## SrLaZnRuO6 (space group Pc)
r²SCAN results
shear modulus of elasticity: 62 GPa
tensile modulus: 164 GPa

## O2 Sb1 Tb2 (space group I4/mmm, no. 139)
r²SCAN results
shear modulus of elasticity: 37 GPa
tensile modulus: 97 GPa